DFT results

magnesium yttrium arsenide (Mg3Y2As4) (space group P-43m, No. 215) (+0.75% biaxial strain in the (001) plane) was studied in DFT-PBE, where its static permittivity equals 12.1.

Ga4P3Sb (space group R3m) was studied in PET-OMAD-S (machine-learned potential), where its lowest optical phonon at the zone centre (negative if imaginary) equals 45.43 cm⁻¹.

Within PET-MAD-S 1.6 (machine-learned potential), AgNiAsCl (space group R3m, No. 160) (-1.5% biaxial strain in the (0001) plane) is found to have an energy relative to the unstrained cell of 2.727 meV/atom and a mean in-plane stress, positive in tension of -1.647 GPa.

lithium tantalum nitride (LiTaN2) (space group R-3m, No. 166) was studied in DFT-PBE, where its lowest optical phonon at the zone centre (negative if imaginary) equals -192.2 cm⁻¹, its mean electronic relative permittivity equals 8.535 and its long-wavelength refractive index (mean over directions) equals 2.921.

Within DFT-r2SCAN, barium lutetium manganese oxide (Ba2Lu2Mn4O11) (space group Cmmm, No. 65) is found to have a largest spin moment on one atom of 3.720 μB.

Within DFT-PBE, ZrTaSiN (space group R3m, No. 160) is found to have a density of states within about 0.2 eV of the Fermi level of 0.405 states/eV per atom and a mean Fermi velocity of 4.246 10⁵ m/s.

Within DFT-PBE, Mg3ZnCd2S3Se3 (space group Cm, No. 8) (-3% uniaxial strain along [010]) is found to have a mean electron mass of 0.17 electron masses.

indium gallium antimonide (In3GaSb4) (space group R3m, No. 160) was studied in PET-OMAD-S (machine-learned potential) (remark: without LO-TO splitting), where its top optical phonon equals 201 cm⁻¹.

Within DFT-PBE, Zn5S2SeTe2 (space group C222, No. 21) is found to have a volume of 24.4 Å³ per atom.

Within DFT-r2SCAN, tantalum niobium phosphide (TaNb2P3) (space group Fdd2, No. 43) (+3% shear strain between [010] and [001]) is found to have a mean distance to the nearest neighbour of 2.517 Å, a shortest distance from P to its first shell of neighbours of 2.516 Å and a longest distance from P to its first shell of neighbours of 2.554 Å.

Within GFN1-xTB (tight binding), GaP (space group P-6m2) is found to have an energy relative to the wurtzite structure of 494.4 meV/atom.

Hg2Cd2SeSTe2 (space group Pmm2, No. 25) was studied in PET-OMat-S+D3(BJ) (machine-learned potential), where its volume equals 31.0 Å³ per atom.